First-principles data

crystal & symmetry & case & method & remark & result \\
\hline
Be2Ge2P3Sb & C2 & - & r²SCAN & - & average distance from Be to its 4 nearest neighbors 2.247 Å \\
Sc4Ag2CuAl & R-3m & Zn substituting for Ag, 1 in 8 & r²SCAN & - & density of electronic states g(E) within roughly 0.4 eV on either side of the Fermi level 0.722 states/eV per atom \\
W4Mo3C7 & P-6m2 & Hf substituting for W (site 2 of 2), 25% Hf & GGA-PBEsol & - & density of electronic states g(E) within roughly 0.4 eV on either side of the Fermi level 0.326 states/eV per atom \\
monoclinic MgCdHf$_2$Ti$_2$O$_{10}$ & Cm, No. 8 & - & LDA & doubtful & electron band mass 4.20 m_0 \\
Ruddlesden-Popper Sr$_3$Fe$_2$O$_6$ & - & - & HSE & not the ground state & largest single-site spin moment (m$_{max}$) 3.996 μB \\
GeSiC & I41md & - & r²SCAN & - & density of electronic states g(E) within roughly 0.4 eV on either side of the Fermi level 0.115 states/eV per atom \\
orthorhombic Ca-Mg-Ga compound Ca$_5$MgGa$_2$ & Fmmm, No. 69 & neutral Ga vacancy defect (VGa), pure-element reservoirs, 32-atom supercell & GGA-PBEsol & - & formation energy E$_f$ 1.28 eV \\
I6 Ir1 Li2 & P$\bar{3}$1m & - & r2SCAN+D3(BJ) & doubtful: a missing or small moment may come from starting with too little spin, or none & theoretical band gap E$_g$ 0.00 eV \\
Ti2TaSn & P4/mmm & - & GGA-PBEsol & - & lowest optical phonon frequency at Γ (imaginary shown as negative) 129.4 cm⁻¹ \\
In2Ga2Se3Te & - & neutral Ga vacancy (next to 1 In, 1 Se and 2 Te) in a sheet, 32-atom cell, from the pure elements & GGA-PBEsol & - & formation energy E$_f$ 2.00 eV \\
Mn1 Ni1 O6 Y2 & C2/m & neutral antisite manganese on the yttrium sublattice, 40-atom cell, from the pure elements & GAM & doubtful: it includes the strain energy of another functional's geometry & formation energy E$_f$ 4.91 eV \\
cubic indium gallium platinum oxide (In$_6$Ga$_2$PtO$_8$) & Fm-3m, No. 225 & substitutional Pb on the Ga site (PbGa), 1 of 4 replaced & r²SCAN & - & net magnetic moment of the simulation cell (spin only) 1 μB; largest single-site spin moment (m$_{max}$) 0.045 μB \\
monoclinic Ba$_9$Ge$_4$O & C2/m, No. 12 & neutral Ba vacancy defect (VBa) (14-fold site), pure-element reservoirs, 28-atom supercell & r²SCAN & - & formation energy E$_f$ 2.17 eV \\
Pd2SbTe3 & P-3 & neutral Te-on-Pd antisite (next to 2 Sb and 4 Te), 36-atom cell & r²SCAN & - & mean outward displacement of first-shell atoms from the defect site 0.287 Å; maximum host-atom displacement 0.293 Å \\
monoclinic calcium yttrium hafnium arsenide (Ca$_3$YHf$_2$As$_6$) & C2/m, No. 12 & neutral Hf vacancy defect (VHf), pure-element reservoirs, 36-atom supercell & r²SCAN & - & formation energy E$_f$ 6.85 eV \\
orthorhombic ZrNbO$_4$F & P222$_1$, No. 17 & substitutional Cl on the O site (ClO) (next to 1 Nb), 1 of 16 replaced & SevenNet-0 (machine-learned potential) & - & substitutional energy 1.85 eV \\
rhombohedral silver molybdenum bromide (Ag$_2$MoBr$_6$) & R-3, No. 148 & - & LDA & - & magnetic moment per atom 0.22 μ_B/atom \\
cubic Th-Pd-Pb compound ThPdPb & F-43m, No. 216 & - & HSE & - & theoretical largest gap near E$_F$ 0.444 eV; theoretical highest occupied to lowest unoccupied eigenvalue gap 0.444 eV \\
Nb2TiC3 & C2/m & (010) surface, 9.3 Å film & GGA-PBEsol & - & theoretical band gap E$_g$ 0.00 eV \\
tetragonal Ru-Al compound Ru$_2$Al$_3$ & I4/mmm, No. 139 & substitutional Ta on the Ru site (TaRu), 1 of 10 replaced & optB86b-vdW & doubtful: it includes the strain energy of another functional's geometry & substitutional energy 1.79 eV \\
InAlN2 & Cm & Si substituting for Al (site 2 of 3), 1 in 8 & r²SCAN & - & substitutional energy 1.96 eV \\
monoclinic Zr$_4$S$_7$Se & Cm, No. 8 & sheet, 3-layer-thick film & r2SCAN+D3(BJ) & - & theoretical direct gap E$_g$,dir 1.274 eV \\
Al2GeO5 & Cmcm & (001) surface, 4.7 Å film & PBEsol+D3 & - & EA 3.18 eV \\
monoclinic Mg$_3$Se$_2$Te & Cc, No. 9 & substitutional Sb on the Te site (SbTe), 1 of 8 replaced & r²SCAN & - & net magnetic moment of the simulation cell (spin only) 1 μB; largest single-site spin moment (m$_{max}$) 0.351 μB \\
monoclinic indium aluminum nitride (InAl$_3$N$_4$) & P2$_1$, No. 4 & substitutional Si on the N site (SiN) (site 1 of 4), 1 of 16 replaced & HISS & doubtful & theoretical largest gap near E$_F$ 1.550 eV \\
tetragonal Ca-Sc-Ga compound CaSc$_4$Ga$_5$ & P4/mmm, No. 123 & - & r2SCAN+D3(BJ) & - & cell volume per atom 19.2 A^3/atom \\
tetragonal barium magnesium copper arsenide (BaMgCuAs$_2$) & I-4m2, No. 119 & - & HSE & doubtful: it includes the strain energy of another functional's geometry & formation enthalpy -0.78 eV per atom \\
monoclinic InGa$_5$TeSe$_5$ & Cm, No. 8 & - & r2SCAN+D3(BJ) & - & a-axis length 16.63 Å; b-axis lattice constant 3.855 Å; unit-cell edge length c 12.11 Å; ρ 5.160 g/cc; average nearest-neighbour interatomic distance 2.479 Å; β angle of the conventional unit cell 125.2 ° \\
B2 Ir3 Tb1 & P6/mmm & carbon replacing boron, 1 in 12 & GGA-PBEsol & - & density of electronic states g(E) within roughly 0.4 eV on either side of the Fermi level 1.289 states/eV per atom; spin polarization around the Fermi energy -74.06 %; net magnetic moment of the simulation cell (spin only) 36.18 μB; largest single-site spin moment (m$_{max}$) 5.897 μB \\
NaInSi$_2$O$_6$ pyroxene & - & substitutional Al on the Si site (AlSi), 1 of 8 replaced & r2SCAN+rVV10 & - & substitutional energy 2.53 eV \\
cubic Ir-In compound IrIn$_2$(110) surface & Fm-3m, No. 225 & 11.2 Å thick film & LDA & doubtful: it includes the strain energy of another functional's geometry & surface formation energy 1.21 J/m2 \\
trigonal Co-Ni-Cu compound CoNi$_2$Cu$_2$ & P-3m1, No. 164 & - & EAM (force field) & without LO-TO splitting & ω$_{max}$(Γ) 297 cm⁻¹ \\